Calculated properties

Sr3Au2 (R-3), r2SCAN structure by DFT (r2SCAN) -> ballistic conductance per unit area across the (0001) plane 0.254 ×10¹⁵ S/m², ballistic conductance per unit area across the (101̄0) plane 0.193 ×10¹⁵ S/m², ballistic conductance per unit area across the (112̄0) plane 0.195 ×10¹⁵ S/m², ballistic conductance per unit area across the (101̄1) plane 0.204 ×10¹⁵ S/m²
Ni8Bi8SI (P4), r2SCAN structure by hybrid DFT (HSE06) -> ballistic conductance per unit area across the (001) plane 0.435 ×10¹⁵ S/m², ballistic conductance per unit area across the (100) plane 0.137 ×10¹⁵ S/m², ballistic conductance per unit area across the (110) plane 0.144 ×10¹⁵ S/m², ballistic conductance per unit area across the (101) plane 0.404 ×10¹⁵ S/m², ballistic conductance per unit area across the (111) plane 0.380 ×10¹⁵ S/m²
Mo-Ni compound MoNi₃ (No. 59), r²SCAN meta-GGA geometry, axes labelled b, c, a from longest to shortest by r2SCAN with spin–orbit coupling -> ballistic conductance per unit area across the (111) plane 0.680 ×10¹⁵ S/m²
Ni-Ti-Sn compound Ni₂TiSn (No. 225), r2SCAN-relaxed structure by DFT (r2SCAN) (remark: the lattice has imaginary phonons at 295 K in one or more functionals) -> ballistic conductance per unit area across the (001) plane 0.563 ×10¹⁵ S/m², ballistic conductance per unit area across the (110) plane 0.578 ×10¹⁵ S/m², ballistic conductance per unit area across the (111) plane 0.602 ×10¹⁵ S/m²
lutetium copper silicide LuCu₂Si₂ (No. 139), r2SCAN-relaxed structure by LAK -> ballistic conductance per unit area across the (001) plane 0.380 ×10¹⁵ S/m², ballistic conductance per unit area across the (100) plane 0.418 ×10¹⁵ S/m², ballistic conductance per unit area across the (110) plane 0.400 ×10¹⁵ S/m², ballistic conductance per unit area across the (101) plane 0.415 ×10¹⁵ S/m², ballistic conductance per unit area across the (111) plane 0.399 ×10¹⁵ S/m²
Nb-Rh compound NbRh₃ (No. 194), r2SCAN-relaxed structure by r2SCAN with spin–orbit coupling -> ballistic conductance per unit area across the (0001) plane 0.788 ×10¹⁵ S/m², ballistic conductance per unit area across the (101̄0) plane 0.735 ×10¹⁵ S/m², ballistic conductance per unit area across the (112̄0) plane 0.730 ×10¹⁵ S/m², ballistic conductance per unit area across the (101̄1) plane 0.846 ×10¹⁵ S/m²
hafnium osmium silicide HfOsSi (No. 189) by hybrid DFT (HSE06) (remark: not checked against measurements; the lattice has imaginary phonons at 295 K in one or more functionals) -> ballistic conductance per unit area across the (0001) plane 0.787 ×10¹⁵ S/m², ballistic conductance per unit area across the (101̄0) plane 0.235 ×10¹⁵ S/m², ballistic conductance per unit area across the (112̄0) plane 0.233 ×10¹⁵ S/m², ballistic conductance per unit area across the (101̄1) plane 0.686 ×10¹⁵ S/m², mean ballistic G/A, averaged over all planes 0.485 ×10¹⁵ S/m²
CaCu5-type LaCu5 (P6/mmm) by RPBE (remark: not checked against measurements) -> ballistic conductance per unit area across the (0001) plane 0.897 ×10¹⁵ S/m², ballistic conductance per unit area across the (101̄0) plane 0.558 ×10¹⁵ S/m², ballistic conductance per unit area across the (112̄0) plane 0.572 ×10¹⁵ S/m², ballistic conductance per unit area across the (101̄1) plane 0.817 ×10¹⁵ S/m², mean ballistic G/A, averaged over all planes 0.717 ×10¹⁵ S/m²
strontium ruthenium phosphide SrRu₂P₂ (No. 139), r2SCAN-relaxed structure by r2SCAN with spin–orbit coupling -> ballistic conductance per unit area across the (001) plane 0.300 ×10¹⁵ S/m², ballistic conductance per unit area across the (100) plane 0.383 ×10¹⁵ S/m², ballistic conductance per unit area across the (110) plane 0.376 ×10¹⁵ S/m², ballistic conductance per unit area across the (101) plane 0.385 ×10¹⁵ S/m², ballistic conductance per unit area across the (111) plane 0.373 ×10¹⁵ S/m²
yttrium cobalt carbide YCoC₂ (No. 38), r2SCAN-optimized geometry with lattice parameters a < b < c by hybrid DFT (HSE06) -> ballistic conductance per unit area across the (001) plane 0.147 ×10¹⁵ S/m², ballistic conductance per unit area across the (100) plane 0.189 ×10¹⁵ S/m², ballistic conductance per unit area across the (010) plane 0.170 ×10¹⁵ S/m², ballistic conductance per unit area across the (110) plane 0.181 ×10¹⁵ S/m², ballistic conductance per unit area across the (101) plane 0.184 ×10¹⁵ S/m², ballistic conductance per unit area across the (011) plane 0.168 ×10¹⁵ S/m²
Ca-Pd-In compound CaPdIn₄ (No. 63), r²SCAN meta-GGA geometry, axes labelled b, c, a from longest to shortest by r2SCAN with spin–orbit coupling -> ballistic conductance per unit area across the (111) plane 0.491 ×10¹⁵ S/m²
hafnium aluminum nitride Hf₃AlN (No. 63), r²SCAN meta-GGA geometry, axes labelled b, c, a from longest to shortest by hybrid DFT (HSE06) -> ballistic conductance per unit area across the (001) plane 0.407 ×10¹⁵ S/m², ballistic conductance per unit area across the (100) plane 0.722 ×10¹⁵ S/m², ballistic conductance per unit area across the (010) plane 0.210 ×10¹⁵ S/m², ballistic conductance per unit area across the (110) plane 0.695 ×10¹⁵ S/m², ballistic conductance per unit area across the (101) plane 0.690 ×10¹⁵ S/m², ballistic conductance per unit area across the (011) plane 0.352 ×10¹⁵ S/m²